Within BLYP, monoclinic Cu2GeSe3 (Cm) is found to have a density of states within about 0.4 eV of the Fermi level of 0.194 states/eV per atom.